DFT results

* reaction Ru(Me-amd)2* + H* → Ru(Me-amd)* + HMe-amd* on Ru(10-11), HMe-amd: N,N'-dimethylacetamidine, Me-amd: N,N'-dimethylacetamidinate: harmonic transition-state theory on optB88-vdW//rev-vdW-DF2 (remark: the same calculation in rev-vdW-DF2 missed its lab check on barriers; the saddle is only one stage's, and another may be higher; DFT didn't follow the whole path) log10 of the forward rate constant in s⁻¹ (200 °C, per site at unit coverages) -10.5, log10 of the forward rate constant in s⁻¹ (300 °C, per site at unit coverages) -6.1, log10 of the forward rate constant in s⁻¹ (400 °C, per site at unit coverages) -3.0, log10 of the backward rate constant in s⁻¹ (300 °C, per site at unit coverages) -1.9